Simulation summary

r2SCAN meta-GGA predicts that HfMnGa$_{2}$ intermetallic (space group P4/mmm, No. 123) has an absorption of a small sphere in water (400 to 700 nm) of 14 μm²/μm³ and an absorption of a small sphere in water (700 to 1350 nm) of 4.9 μm²/μm³.

r2SCAN meta-GGA predicts that YMgAu$_{2}$Ga$_{2}$ intermetallic (space group P-3m1, No. 164) has an absorption of a small sphere in water (400 to 700 nm) of 21 μm²/μm³ and an absorption of a small sphere in water (700 to 1350 nm) of 5.5 μm²/μm³.

r2SCAN meta-GGA predicts that Ru$_{4}$PdGa$_{5}$ intermetallic (space group P4/mmm, No. 123) has an absorption of a small sphere in water (400 to 700 nm) of 17 μm²/μm³ and an absorption of a small sphere in water (700 to 1350 nm) of 9.4 μm²/μm³.

r2SCAN meta-GGA predicts that Zr$_{5}$GaSi$_{3}$ (zirconium gallium silicide) (space group P6$_{3}$/mcm, No. 193) has an absorption of a small sphere in water (400 to 700 nm) of 14 μm²/μm³ and an absorption of a small sphere in water (700 to 1350 nm) of 5.3 μm²/μm³.

r2SCAN meta-GGA gives Ti$_{2}$Pd$_{4}$Zn$_{3}$ intermetallic (space group C2/m, No. 12) an absorption of a small sphere in water (400 to 700 nm) of 12 μm²/μm³ and an absorption of a small sphere in water (700 to 1350 nm) of 4.2 μm²/μm³.

r2SCAN meta-GGA predicts that Ru$_{2}$ZrAl intermetallic (space group P4/mmm, No. 123) has an absorption of a small sphere in water (400 to 700 nm) of 9.1 μm²/μm³ and an absorption of a small sphere in water (700 to 1350 nm) of 7.9 μm²/μm³.

r2SCAN meta-GGA gives MgTiPd$_{14}$ intermetallic (space group P4/mmm, No. 123) an absorption of a small sphere in water (400 to 700 nm) of 14 μm²/μm³ and an absorption of a small sphere in water (700 to 1350 nm) of 3.3 μm²/μm³.

r2SCAN meta-GGA gives Ni$_{6}$RhPt intermetallic (space group P4/mmm, No. 123) an absorption of a small sphere in water (400 to 700 nm) of 12 μm²/μm³ and an absorption of a small sphere in water (700 to 1350 nm) of 3.3 μm²/μm³.

r2SCAN meta-GGA gives Ni4SbAs (space group Imma) an absorption of a small sphere in water (400 to 700 nm) of 18 μm²/μm³ and an absorption of a small sphere in water (700 to 1350 nm) of 5.1 μm²/μm³.

r2SCAN meta-GGA predicts that Sc2Mg3Zr (space group P4/mmm) has an absorption of a small sphere in water (400 to 700 nm) of 20 μm²/μm³ and an absorption of a small sphere in water (700 to 1350 nm) of 5.7 μm²/μm³.

r2SCAN meta-GGA gives Ba$_{2}$AlSi (barium aluminum silicide) (space group Amm2, No. 38) an absorption of a small sphere in water (400 to 700 nm) of 15 μm²/μm³ and an absorption of a small sphere in water (700 to 1350 nm) of 4.9 μm²/μm³.

r2SCAN meta-GGA predicts that Y$_{8}$P$_{4}$Se$_{3}$ (space group C2/m, No. 12) has an absorption of a small sphere in water (400 to 700 nm) of 17 μm²/μm³ and an absorption of a small sphere in water (700 to 1350 nm) of 16 μm²/μm³.

r2SCAN meta-GGA gives YAu$_{6}$In intermetallic (space group Pmm2, No. 25) an absorption of a small sphere in water (400 to 700 nm) of 20 μm²/μm³ and an absorption of a small sphere in water (700 to 1350 nm) of 3.5 μm²/μm³.

r2SCAN meta-GGA predicts that Mo3Rh2Ir3 (space group Immm) has an absorption of a small sphere in water (400 to 700 nm) of 7.0 μm²/μm³ and an absorption of a small sphere in water (700 to 1350 nm) of 2.3 μm²/μm³.

r2SCAN meta-GGA gives Rh2ZrSn (space group Pmmn) an absorption of a small sphere in water (400 to 700 nm) of 11 μm²/μm³ and an absorption of a small sphere in water (700 to 1350 nm) of 5.4 μm²/μm³.

r2SCAN meta-GGA gives Sr$_{2}$PdAu$_{4}$Sn$_{3}$ intermetallic (space group P-4m2, No. 115) an absorption of a small sphere in water (400 to 700 nm) of 24 μm²/μm³ and an absorption of a small sphere in water (700 to 1350 nm) of 7.0 μm²/μm³.

r2SCAN meta-GGA predicts that IrSn$_{3}$Ge (iridium tin germanide) (space group C2/m, No. 12) has an absorption of a small sphere in water (400 to 700 nm) of 9.5 μm²/μm³ and an absorption of a small sphere in water (700 to 1350 nm) of 3.4 μm²/μm³.

r2SCAN+rVV10 predicts that Ca$_{6}$CuN (calcium copper nitride) (space group C2/m, No. 12) has an absorption of a small sphere in water (400 to 700 nm) of 52 μm²/μm³ and an absorption of a small sphere in water (700 to 1350 nm) of 11 μm²/μm³.

r2SCAN meta-GGA predicts that HfTi$_{2}$Ru intermetallic (space group Immm, No. 71) has an absorption of a small sphere in water (400 to 700 nm) of 12 μm²/μm³ and an absorption of a small sphere in water (700 to 1350 nm) of 4.0 μm²/μm³.

r2SCAN meta-GGA predicts that SrScPt$_{2}$Cu intermetallic (space group I-4m2, No. 119) has an absorption of a small sphere in water (400 to 700 nm) of 17 μm²/μm³ and an absorption of a small sphere in water (700 to 1350 nm) of 6.8 μm²/μm³.

r2SCAN meta-GGA gives Sc$_{2}$Rh$_{3}$Al intermetallic (space group P4/mmm, No. 123) an absorption of a small sphere in water (400 to 700 nm) of 20 μm²/μm³ and an absorption of a small sphere in water (700 to 1350 nm) of 6.2 μm²/μm³.

r2SCAN meta-GGA gives Mn$_{3}$FeN (manganese iron nitride) (space group Pm-3m, No. 221) an absorption of a small sphere in water (400 to 700 nm) of 16 μm²/μm³ and an absorption of a small sphere in water (700 to 1350 nm) of 5.6 μm²/μm³.

r2SCAN meta-GGA predicts that Ni8PdP2 (space group P-1) has an absorption of a small sphere in water (400 to 700 nm) of 19 μm²/μm³ and an absorption of a small sphere in water (700 to 1350 nm) of 4.7 μm²/μm³.

r2SCAN meta-GGA gives Zr$_{5}$Ni intermetallic (space group Cm, No. 8) an absorption of a small sphere in water (400 to 700 nm) of 13 μm²/μm³ and an absorption of a small sphere in water (700 to 1350 nm) of 4.1 μm²/μm³.